Relaxed structures from a DFT study of the aqueous cleavage of the Si-O bond of Si(OSiH3)2F-OSiH3 (a cluster model of SiO2) by NH2OH (by its O); 3 further explicit waters

They can include metastable forms and fragments. Learned potentials proposed many of the starting structures.

The reactants' complex (1 F, 18 H, 1 N, 7 O and 4 Si atoms, singlet), relaxed in B3LYP-D4 in a continuum of water:
31
pbc="F F F"
F 0.923 3.919 -1.108
Si 0.362 2.514 -0.56
O 1.656 1.693 -0.079
Si 2.335 0.613 0.974
O -0.371 1.798 -1.798
Si -1.724 1.449 -2.68
O -0.644 2.888 0.638
Si -1.793 2.429 1.734
O -0.701 -0.218 0.496
N -0.772 -1.201 1.524
O 1.558 -3.585 -1.239
O 0.833 -3.445 1.364
O 0.169 -1.314 -1.807
H 1.603 0.613 2.26
H 2.339 -0.738 0.376
H 3.73 1.057 1.199
H -2.436 2.71 -2.995
H -2.613 0.557 -1.905
H -1.29 0.787 -3.929
H -2.922 1.764 1.047
H -2.272 3.672 2.381
H -1.204 1.539 2.757
H 0.807 -0.671 -2.15
H -1.767 -1.408 1.66
H -0.474 -0.715 2.376
H 1.173 -4.389 -1.619
H 1.321 -3.61 -0.274
H 1.597 -3.249 1.928
H 0.26 -2.622 1.406
H -0.373 -0.691 -0.313
H 0.691 -2.145 -1.665

The products' complex (1 F, 18 H, 1 N, 7 O and 4 Si atoms, singlet), relaxed in B3LYP-D4 in a continuum of water:
31
pbc="F F F"
F 1.38 2.365 -0.821
Si 0.842 0.739 -0.674
O -0.754 1.185 -0.794
Si -1.593 2.603 -0.813
O 1.56 0.56 0.804
Si 2.553 1.478 1.746
O -0.482 -1.497 2.076
Si -0.937 -0.198 2.998
O 0.302 -1.004 -0.451
N -0.748 -1.456 -1.254
O 1.639 0.291 -2.076
O 0.885 -1.933 -3.49
O -1.985 -3.249 0.522
H -3.033 2.252 -0.792
H -1.3 3.38 -2.042
H -1.272 3.424 0.378
H 3.761 1.897 0.995
H 1.845 2.678 2.252
H 2.967 0.636 2.893
H -1.864 -0.726 4.026
H 0.226 0.43 3.672
H -1.624 0.828 2.176
H 2.073 1.024 -2.538
H -1.416 -0.68 -1.404
H -1.552 -2.771 1.263
H -1.235 -2.232 -0.741
H 0.541 -1.692 -4.363
H -0.368 -1.785 -2.173
H -0.068 -1.291 1.196
H 1.285 -1.106 -3.132
H -1.63 -4.151 0.56

An intermediate (1 F, 18 H, 1 N, 7 O and 4 Si atoms, singlet), relaxed in B3LYP-D4 in a continuum of water:
31
pbc="F F F"
F 2.12 1.328 -1.319
Si 0.569 0.917 -0.605
O -0.203 1.601 -1.914
Si 0.265 2.246 -3.353
O 0.981 -0.71 -0.687
Si 2.334 -1.444 -1.302
O -0.963 0.562 0.157
Si -2.439 0.428 -0.56
O 0.34 1.098 3.193
N -0.804 0.359 2.857
O 1.025 1.797 0.764
O -0.725 -2.589 0.47
O -0.336 -2.344 3.152
H -0.976 2.584 -4.093
H 1.05 1.275 -4.154
H 1.06 3.483 -3.162
H 3.556 -1.058 -0.559
H 2.505 -1.159 -2.745
H 2.111 -2.9 -1.127
H -2.998 1.744 -0.956
H -3.343 -0.167 0.458
H -2.406 -0.463 -1.746
H 1.922 2.158 0.707
H -0.662 -0.658 3.108
H -0.971 0.417 1.809
H -1.614 0.742 3.36
H -1.022 -2.846 3.617
H -0.407 -3.417 0.079
H -0.479 -2.532 2.188
H 0.683 1.434 2.309
H -0.176 -1.884 0.054

An intermediate (1 F, 18 H, 1 N, 7 O and 4 Si atoms, singlet), relaxed in B3LYP-D4 in a continuum of water:
31
pbc="F F F"
F 0.658 1.224 -2.108
Si 0.785 0.48 -0.552
O 1.42 1.866 0.111
Si 1.657 3.408 -0.424
O 1.702 -0.751 -1.163
Si 2.191 -1.209 -2.668
O -0.856 0.307 -0.417
Si -2.149 0.761 -1.33
O 1.033 -0.358 1.064
N 0.539 0.327 2.172
O -2.509 -2.389 1.11
O 0.156 -2.967 0.952
O -2.169 -0.078 2.506
H 2.169 4.186 0.73
H 2.655 3.448 -1.518
H 0.386 4.014 -0.89
H 3.089 -0.196 -3.273
H 1.03 -1.437 -3.563
H 2.936 -2.481 -2.508
H -3.369 0.363 -0.591
H -2.171 2.23 -1.539
H -2.14 0.08 -2.648
H 0.518 -2.049 0.989
H 0.776 1.33 2.087
H 1 -0.043 3.014
H -2.36 -0.935 2.042
H -1.565 -2.68 1.026
H -2.956 -3.107 1.583
H 0.435 -3.308 0.089
H -2.381 -0.239 3.438
H -0.511 0.205 2.281

An intermediate (1 F, 18 H, 1 N, 7 O and 4 Si atoms, singlet), relaxed in B3LYP-D4 in a continuum of water:
31
pbc="F F F"
F 0.083 -1.024 -2.195
Si 0.42 -0.13 -0.808
O 0.04 -1.348 0.221
Si 0.422 -2.039 1.66
O 2.01 0.087 -1.205
Si 3.042 -0.411 -2.392
O 0.838 1.018 0.662
Si 2.365 1.648 1.013
O -0.737 1.039 -1.132
N -1.841 0.746 -1.999
O -2.801 -0.438 1.914
O -1.122 1.621 2.104
O -3.293 -1.15 -0.659
H 1.811 -2.561 1.608
H -0.519 -3.158 1.889
H 0.322 -1.069 2.776
H 4.374 0.143 -2.057
H 3.117 -1.891 -2.434
H 2.61 0.102 -3.713
H 2.829 2.545 -0.063
H 3.322 0.554 1.268
H 2.151 2.426 2.256
H 0.021 1.293 1.263
H -2.327 1.644 -2.068
H -1.453 0.559 -2.929
H -3.667 -0.291 2.322
H -2.994 -0.708 0.976
H -1.789 0.878 2.028
H -1.567 2.409 1.756
H -2.876 -2.006 -0.839
H -2.788 -0.489 -1.222
